Sr2Pd2Ge in Fdd2 was studied in DFT-HSE06, where its calculated band gap equals 0.00 eV.
Within DFT-r2SCAN, La8CoNi2Ru in P2/m is found to have a calculated band gap of 0.00 eV.